Computed values

We ran r2SCAN meta-GGA on Mg$_2$ZnGa$_3$ intermetallic in Fmmm, orthorhombic and found that its volume-normalized absorption cross section of a small nanosphere in water (400–700 nm) is 11 μm²/μm³ and its volume-normalized absorption cross section of a small nanosphere in water (700–1350 nm) is 2.8 μm²/μm³.
When Sb2I2F11 in C2 is calculated with r2SCAN+rVV10, the average volume per atom is 17.2 Å³ per atom.
When tI32-BaGe$_3$ is calculated with r2SCAN meta-GGA, the PDOS(E$_F$) of barium 5d orbitals per eV per atom of Ba is 0.32, the PDOS(E$_F$) of germanium 4s orbitals per eV per atom of Ge is 0.046 and the PDOS(E$_F$) of germanium 4p orbitals per eV per atom of Ge is 0.35.
When barium indium germanide (Ba$_6$InGe$_2$) in Immm, orthorhombic is calculated with r2SCAN meta-GGA, the D(E$_F$) is 0.74 per eV per atom.